## Bi₂CuS₃F [P2₁/m]
PBEsol results
mean distance from the Cu site to its 8 nearest neighbours: 2.759 Å